Simulation summary

* product complex of the gas-phase ligand exchange Ni(CH2CHCH2)Cp + Al(N(CH3)2)3 → Ni(N(CH3)2)Cp + Al(CH2CHCH2)(N(CH3)2)2, singlet: PW6B95-D3(BJ)//ωB97X-D3(BJ) (remark: not checked against measurements) H − H(separated reactants) at 298 K -99.0 kJ/mol
* reactant-side complex (gas-phase protolysis, Ti(CH₃O)₃F + CH₃OH → Ti(CH₃O)₄ + HF), singlet: r2SCAN-D4//ωB97X-D3(BJ) (remark: not checked against measurements) H − H(separated reactants) at 298 K -41.5 kJ/mol
* reactant complex of the gas-phase reaction MoH2Cp2 + Si(NH2)(OSiH3)3 → MoH(NHSi(OSiH3)3)Cp2 + H2, singlet; second reactant: a molecular model of an amino group on oxide; surface modeled: silicon oxynitride: ωB97M-V//ωB97X-D3(BJ) (remark: not checked against measurements) H − H(separated reactants) at 298 K -40.5 kJ/mol
* post-reactive complex for RuHF₄ + AlH₃ → RuH₂F₃ + AlH₂F (ligand exchange, gas phase), quartet: r2SCAN-D4//ωB97X-D3(BJ) (ωB97X-V for some structures) (remark: not checked against measurements) H − H(separated reactants) at 298 K -195.4 kJ/mol
* pre-reaction complex of the gas-phase ligand exchange VCl₄ + Al(C₂H₅)₃ → V(C₂H₅)Cl₃ + Al(C₂H₅)₂Cl, doublet: PBE0-D3(BJ)//ωB97X-D3(BJ) (remark: not checked against measurements) H − H(separated reactants) at 298 K -29.4 kJ/mol
* pre-reaction complex of the gas-phase ligand exchange Si(CH₃)₂(OCH₃)₂ + Al(CH₃)₃ → Si(CH₃)₃(OCH₃) + Al(CH₃O)(CH₃)₂, singlet: r2SCAN-D4//ωB97X-D3(BJ) (remark: not checked against measurements) H − H(separated reactants) at 298 K -81.8 kJ/mol
* intermediate species in the formation of Mo(BCl₂O)Cl₄ from MoOCl₃ and BCl₃ by gas-phase addition, doublet, with both the old and the new bonds: r2SCAN-D4//ωB97X-D3(BJ) (remark: not checked against measurements) H − H(separated reactants) at 298 K -23.5 kJ/mol
* pre-reaction complex of the gas-phase ligand exchange ScBr₃ + SiH(CH₃)₃ → ScHBr₂ + SiBr(CH₃)₃, singlet: ωB97M-V//ωB97X-D3(BJ) (remark: not checked against measurements) H − H(separated reactants) at 298 K -75.4 kJ/mol
* reactant complex of the gas-phase ligand exchange TaH3Cp2 + AlCl3 → TaH2Cp2Cl + AlHCl2, singlet: PBE0-D3(BJ)//ωB97X-D3(BJ) (remark: not checked against measurements) H − H(separated reactants) at 298 K -136.0 kJ/mol
* the product complex of the gas-phase silylation Ru(acac)2(CO)2 + SiH2Cl2 → Ru(SiHCl2)(acac)(CO)2 + Hacac, singlet; Hacac: acetylacetone (enol), acac: acetylacetonate: r2SCAN-D4//ωB97X-D3(BJ) (remark: not checked against measurements) H − H(separated reactants) at 298 K -74.8 kJ/mol
* reactant-side complex (gas-phase protolysis, Ti(OH)Br₃ + H₂O → Ti(OH)₂Br₂ + HBr), singlet: r2SCAN-D4//ωB97X-D3(BJ) (remark: not checked against measurements) H − H(separated reactants) at 298 K -35.8 kJ/mol
* intermediate formed when Rh(CH₃)F₅ undergoes gas-phase ligand exchange with Al(CH₃)₃ to yield Rh(CH₃)₂F₄ and Al(CH₃)₂F, quartet, whose only reacting bonds are the old Al-C and the new Al-F, off the path: r2SCAN-D4//ωB97X-D3(BJ) (remark: not checked against measurements; a species has a lower, rearranged form; a species is a high-lying quartet, not what would really form) H − H(separated reactants) at 298 K -388.0 kJ/mol
* intermediate of the gas-phase ligand exchange Rh(Me-amd)(CO)2 + SiH3N(CH3)2 → Rh(N(CH3)2)(CO)2 + SiH3N(C(CH3)(NCH3))(CH3), singlet, with both the old and the new bonds; Me-amd: N,N'-dimethylacetamidinate: PBE0-D3(BJ)//ωB97X-D3(BJ) (remark: not checked against measurements) H − H(separated reactants) at 298 K -11.3 kJ/mol
* reactant complex of the gas-phase protolysis MgCp2 + CH3OH → Mg(CH3O)Cp + CpH, singlet: ωB97M-V//ωB97X-D3(BJ) (remark: not checked against measurements) H − H(separated reactants) at 298 K -37.1 kJ/mol
* complex between the products TiH₃I and HI of the gas-phase TiH₂I₂ + H₂ protolysis, singlet: PW6B95-D3(BJ)//ωB97X-D3(BJ) (remark: not checked against measurements) H − H(separated reactants) at 298 K 151.1 kJ/mol
* intermediate formed when PtCl₂(CO)₂ undergoes gas-phase ligand exchange with GeH₄ to yield PtHCl(CO)₂ and GeH₃Cl, singlet, whose only reacting bonds are the old Pt-Cl and the new Pt-H: PW6B95-D3(BJ)//ωB97X-D3(BJ) (remark: not checked against measurements) H − H(separated reactants) at 298 K 33.9 kJ/mol